First-principles data

| Formula | Symmetry | System | Functional | Work function [eV] |
|---|---|---|---|---|
| hexagonal Th2BeGa2Si3 | P6_3/mmc | (0001) face | r²SCAN | 4.6 |
| trigonal NaAg2Te2 | P-3m1 | (10-11) face | r²SCAN | 5.3 |
| V2RuPd | P4/nmm | (001) surface | r²SCAN | 4.7 |
| orthorhombic HgSnBi2 | Pmmn | (010) face | r2SCAN+rVV10 | 4.2 |
| orthorhombic Ta5Ga2Sn | Fmmm | (111) face | r²SCAN | 4.3 |
| hexagonal WOs2C2 | P6_3/mmc | (0001) face | r²SCAN | 5.2 |
| tetragonal AgSbTe2 | P4/mmm | (110) face | r2SCAN+rVV10 | 4.5 |
| cubic CoRuGa2 | Fm-3m | (210) face | r²SCAN | 4.5 |
| CrB-type YCo | Cmcm | (010) face | r²SCAN | 3.1 |
| trigonal CsSc2S3 | P-3m1 | (0001) face | LDA | 1.8 |
| monoclinic Ti5V4C6 | C2/m | (13-2) face | r²SCAN | 4.3 |
| YNbN2 | P63/mmc | (10-11) surface | r²SCAN | 3.1 |
| hexagonal Pt3B | P6_322 | (11-20) face | r²SCAN | 5.5 |
| Mg3In4Ga | I4/mmm | (112) surface | r²SCAN | 3.8 |
| orthorhombic CsIr2B2 | Pmna | (010) face | r2SCAN+rVV10 | 1.1 |
| hexagonal Rh3Sn2B | P6/mmm | (0001) face | GGA-PBEsol | 4.6 |
| tetragonal HfZr2P | P4_2/n | (001) face | r²SCAN | 3.8 |
| tetragonal Ir2ZrAl | P4/mmm | (211) face | r²SCAN | 4.3 |
| cubic Mn2NbGa | Fm-3m | (331) face | r²SCAN | 3.9 |
| cubic Hf2RePt | Fm-3m | (331) face | r²SCAN | 4.1 |
| cubic AcAl2 | Fd-3m | (110) face | r²SCAN | 3.5 |
| PdAu6Tl | I4/mmm | (114) surface | r²SCAN | 4.8 |
| rhombohedral CaPd9Hg2 | R-3m | (10-11) face | r²SCAN | 4.0 |
| monoclinic Gd2B5 | P2_1/c | (111) face | r²SCAN | 2.6 |